* dehydrated a-SiO$_2$ surface carrying free OH groups (1.4 per nm²) alongside strained, exposed Si atoms, surface O atom (bonded to Si, and to Si of the adsorbate; level with the adsorbate-free surface's top heavy atom) beside reacted SiHCl3 (split into Cl3Si (on O) and H (on Si)), coverage 0.69 per nm²: HSE06 ΔSCF on r2SCAN+rVV10 geometries (remark: its lab check passed, but had no case like this; one small patch, and a learned potential made the glass; the surface is metastable, as it has a lower form; other products may be lower) BE(O 1s) relative to E$_{vac}$ of the surface prior to adsorption (single-line experimental calibration) 538.08 eV, O 1s CLS relative to the substrate component -0.08 eV
* the gas-phase dissociative electron attachment e⁻ + 4-FC6H4NH2 → C6H5FN⁻ (SMILES [NH]c1ccc(F)cc1) + H, parent molecule: 4-fluoroaniline: B2GP-PLYP-D3(BJ)//ωB97X-D3(BJ) (remark: not checked against measurements) thermodynamic threshold (T = 0 K) 2.18 eV
* Mo substituting for Si at the coincidence interface of tetragonal MoSi2(110) with β-Si3N4(0001), one antisite atom per 0.53 nm², matched at 3:1 surface cells, rotated by 29.9°, Si3N4 strained by 3.1% and 2.8%: RPBE (remark: not checked against measurements; an idealized interface, with no sites tried inside the Si3N4) lowest segregation energy, referenced to a substitutional site in bulk MoSi$_2$ (negative values favour segregation) -3.41 eV
* CNH adsorbed on Hf/N-terminated HfN(100): r2SCAN+rVV10//rev-vdW-DF2 (remark: the same calculation in rev-vdW-DF2 missed its lab check; the program warned about an electronic state) formation energy (gas-phase references: CH$_4$, NH$_3$, H$_2$) 1.86 eV
* CMo$_2$ (space group Pbcn), aluminum impurity atoms dissolved, rich limits set by the pure elements or spontaneous vacancies, ignoring other compounds: PBEsol on r2SCAN geometries (remark: not checked against measurements) equilibrium activation energy for diffusion by the interstitial mechanism, relative to its most stable site (Mo-rich limit) 5.05 eV, equilibrium activation energy for diffusion by the interstitial mechanism, relative to its most stable site (C-rich limit) 5.35 eV
* free pair of neutral calcium and technetium atoms, lowest electronic state found, spin-unrestricted: scalar-relativistic r2SCAN total spin squared ⟨S²⟩ at an interatomic distance of 2 Å 3.96, total spin squared ⟨S²⟩ at an interatomic distance of 2.2 Å 4.11
* free pair of neutral helium and barium atoms, lowest electronic state found, relative to the separate atoms: scalar-relativistic r2SCAN (remark: not checked against measurements) potential energy of interaction with the atoms 3.75 Å apart 0.085 eV, potential energy of interaction with the atoms 4 Å apart 0.080 eV
* hydrogen-passivated Si$_{0.5}$Ge$_{0.5}$(100)-(2×1) surface with a single H on every dimer atom, SiH4 adsorbed, 1.22 nm² cell, gas at 10 Pa: transition-state theory on rev-vdW-DF2//r2SCAN+rVV10 (remark: not checked against measurements; one random arrangement of the alloy) log10 θ$_{eq}$ of the intact molecule at 250 °C, neglecting reactions -8.3
* adsorbed nickel cluster of 5 atoms on clean distorted cubic TaN(100), unreacted with the surface: DFT (PBEsol) (remark: the same calculation in r2SCAN+rVV10 missed its lab check; a soft, vacancy-free slab, unlike the real crystal; the flat form isn't level) energy of the heaped or upright form less the flat-lying form -0.04 eV
* m-HfO$_2$, vacancy on the Hf sublattice, net spin 1 μB at charge -1 and 0 μB at charge -2, in a metastable form at charge -1: r2SCAN meta-GGA (remark: one charge is never the lowest (negative U); such barriers missed their lab check, and real ones can be far lower) classical electron trapping barrier from configuration-coordinate potential energy curves, defect charge -1 before capture 0.98 eV
* electron-impact dissociative attachment of RhCl(NH2) gas forming Rh(NH2) and Cl⁻: CCSD(T)//ωB97X-D3(BJ) (remark: not checked against measurements; a ground state's spin is unsure) thermodynamic threshold (T = 0 K) -0.04 eV
* a shorted capacitor of tetragonal (P4mm) BaTiO3 (001) between VO2-ended SrVO3(001) electrodes, 17 cation planes thick, ending in BaO, cubic perovskite SrVO3 strained to fit the film, abrupt single-domain model: RPBE on r2SCAN+rVV10 geometries (remark: not checked against measurements; carriers spilled into the film in r2SCAN+rVV10, so barriers and fields reflect a pinned band edge, not the interface) out-of-plane electric field E$_{film}$ (negative if opposed to the polarization P) -1.8 MV/cm
* gaseous [GaMe2(OtBu)]2: PBE0-D3(BJ) permanent electric dipole moment 0.04 D, highest occupied molecular orbital eigenvalue, ε$_{HOMO}$ -6.77 eV, computed H-L gap 6.44 eV, E$_{ZPE}$ 1043.7 kJ mol⁻¹, S°_298 693 J/(mol K), harmonic wavenumber of the most intense infrared absorption 1223 cm⁻¹
* MeSH adsorbed on β-Si3N4(0001) with 6.0 NH2 and 6.0 NH per nm², coverage 0.67 per nm², intact: RPBE-D3//r2SCAN+rVV10 (remark: not checked against measurements) energy of adsorption, negative when adsorption is favorable -0.36 eV
* free-standing 1T-PtSe$_2$ ML with SH in place of one Se atom: r2SCAN+rVV10 with spin–orbit coupling (remark: such values missed their lab check) (+/0) CTL above the VBM 0.57 eV, (+/0) CTL below the CBM 0.82 eV, (+1/0) charge transition level relative to the vacuum level -5.18 eV, (0/−) CTL above the VBM 1.10 eV, (0/−) CTL below the CBM 0.30 eV, (0/-1) charge transition level relative to the vacuum level -4.65 eV
* native-oxide model for ruthenium consisting of a disordered RuO$_2$ layer on Ru(0001) with 3.8 OH per square nanometre, reaction MoCl5 → MoCl4* + Cl* at a full inhibitor layer of (dimethylamino)trimethylsilane (bound by SiMe3(NMe2) + H* → SiC3H9* + C2H7N; 2.5 per nm²), less one molecule per cell,, 1.57 nm² cell, gas at 10 Pa: transition-state theory on rev-vdW-DF2//r2SCAN+rVV10 (remark: not checked against measurements; its electronic state is in doubt; one patch of a glass that a learned potential made; with estimated vibrations) Arrhenius activation energy of the reaction from the adsorbed state at 400 °C 0.30 eV, log10 of the surface reaction rate constant relative to the adsorbed state, k in s⁻¹, T = 400 °C 10.9, log10 k$_r$ (reverse reaction, k$_r$ in s⁻¹) at 400 °C 12.7, base-10 logarithm of the per-site forward rate in s⁻¹ at 400 °C, assuming no reverse reaction 4.1
* the aqueous conversion of [Ni(C5H10NO2S)(H2O)3]⁺ (octahedral, triplet, ligand bound by 1 amine N, 1 carboxyl O and 1 thioether S) to [Ni(C5H10NO2S)(H2O)4]⁺ (octahedral, triplet, ligand bound by 1 amine N and 1 thioether S), balanced by liquid water; ligand, in any protonation state: L-methioninate: ωB97M-V/SMD//B3LYP-D4 with no outer waters (remark: not checked against measurements) standard free energy change ΔG° at 25 °C 33.7 kJ mol⁻¹
* Al (space group Fm-3m), F_i at the 1/2⟨110⟩ 60° dislocation, Burgers vector 1/2⟨110⟩, line along ⟨110⟩, glide plane (111), one defect per 8.5 Å of line: DFT (PBEsol) (remark: the same calculation in r2SCAN missed its lab check) E$_b$ to the dislocation, positive if attractive 0.54 eV
* gas-phase dissociative ionization e⁻ + InMe(OAc) → In(OAc) + CH3⁺ + 2 e⁻: ωB97M-V//ωB97X-D3(BJ) (remark: not checked against measurements) thermodynamic threshold (T = 0 K) 10.49 eV
* gaseous WH2Cl4, name: tetrachlorodihydridotungsten: binary-encounter-Bethe (BEB) theory on Hartree-Fock orbitals with an ωB97M-V threshold (remark: not checked against measurements; Hartree-Fock's electronic state may differ from DFT's) total electron-impact ionization cross section at 100 eV 16.2 Å², total electron-impact ionization cross section at 200 eV 12.7 Å², total electron-impact ionization cross section at 500 eV 7.36 Å², total electron-impact ionization cross section at 1000 eV 4.44 Å²
* the reaction CH2C(O)CC(CH)O* → CH2C(O)CC(C)O* + H* on Mo(110): harmonic transition-state theory on optB88-vdW//rev-vdW-DF2 (remark: the same calculation in rev-vdW-DF2 missed its lab check on barriers) lg(k$_{fwd}$/s⁻¹) at 200 °C 4.8, lg(k$_{fwd}$/s⁻¹) at 300 °C 6.2, lg(k$_{fwd}$/s⁻¹) at 400 °C 7.2, log10 of the reverse rate constant in s⁻¹ at 300 °C, per site at unit coverages 2.5
* amorphous mixed oxide of indium, gallium and zinc in the atomic proportions 2:3:1, In atom (neighbours O at 2.06, 2.17, 2.25 and 2.25 Å; nearest metal Zn at 2.94 Å; 3.85 Å from the defect) with the most spin in its sphere at an O vacancy holding one H (charge 0; as H on metal; the missing O was bonded to 1 In and 2 Ga; nearest metals In at 2.0 Å, Zn at 2.2 Å, In at 3.1 Å, Ga at 3.2 Å and Ga at 3.2 Å): LAK on r2SCAN geometries (remark: not checked against measurements; a learned potential made the glass; the isotropic part lacks core polarization; this form is never the stable one in HSE06) Fermi contact term for ¹¹⁵In 4414 MHz, ¹¹⁵In hyperfine interaction along the principal axis of weakest coupling 4316 MHz, ¹¹⁵In hyperfine coupling tensor principal component (intermediate in magnitude) 4316 MHz, ¹¹⁵In HFCC (largest-magnitude principal component) 4609 MHz
* H⁻ + IrHF dissociation channel of isolated IrH$_2$F⁻: ωB97M-V//ωB97X-D3(BJ) (remark: not checked against measurements; a ground state's spin is unsure) energy change on dissociation at 0 K 4.60 eV
* ZrO$_2$ (polar orthorhombic Pca2₁) doped with Mg on 9.38% of the cation sublattice and charge-balanced by vacancies on 4.69% of O sites, stress-free, one quasi-random Zr29Mg3O61 cell, uniform polarization reversal through the tetragonal structure: HSE06 on r2SCAN+rVV10 geometries (remark: a more distorted form of the stress-free polar phase is lower) computed VBM–CBM gap (at the transition state) 5.1 eV